Computed values

In2Zn2PNO2 in Pm / SevenNet-l3i5 (machine-learned potential) / bulk modulus 91 GPa
MnPt2Al4 in R-3m / MACE-MPA-0 (machine-learned potential) / bulk modulus 138 GPa
SnZnCa in Pnma / PBEsol / bulk modulus 53 GPa
Pt4Ti3Si4 in Immm / PET-OMat-S (machine-learned potential) / bulk modulus 179 GPa
SnGa2Y3Ge in Cm / PET-OMat-S (machine-learned potential) / bulk modulus 68 GPa
MgS in F-43m / PET-OMat-S (machine-learned potential) / bulk modulus 55 GPa [lab value: MgS (Fm-3m): bulk modulus = 78.9 GPa]
Ba2H2BrCl3 in Pm / r2SCAN / bulk modulus 31 GPa
Ba5Co5O14 in P-3m1 / PBEsol / bulk modulus 116 GPa
InAlFe4Ti6 in I4/mmm / SevenNet-0 (machine-learned potential) / bulk modulus 116 GPa
CuYCd in P-62m / PBEsol / bulk modulus 83 GPa
WNb2SiGe5 in C2 / PET-OMAD-S (machine-learned potential) / bulk modulus 162 GPa
ZnHgPbS3 in C2 / PET-OMAD-S+D3(BJ) (machine-learned potential) / bulk modulus 50 GPa
MoZr2Ge2 in P4/mbm / PBEsol / bulk modulus 166 GPa
Hf2Rh2In in P4/mbm / PBEsol / bulk modulus 162 GPa
Ir3Ge in I4/mcm / PBEsol / bulk modulus 312 GPa
Ag7Au2 in C2/m / PET-OMat-S (machine-learned potential) / bulk modulus 97 GPa
InAl2B3P3Sb3 in P31m / HSE06 / bulk modulus 90 GPa
PtNi3Si8 in Pm-3m / PBEsol / bulk modulus 156 GPa
Al3ZnSc2 in Pmm2 / HSE06 / bulk modulus 87 GPa
ZnCd3S3Te in P3m1 / PBEsol / bulk modulus 56 GPa
CmCl3 in P63/m / r2SCAN / bulk modulus 41 GPa
Sn2Sr6O in P-3m1 / r2SCAN / bulk modulus 32 GPa
Cu3Ni8 in C2/m / EAM (force field) / bulk modulus 165 GPa
AlNi4 in I4/m / PBEsol / bulk modulus 209 GPa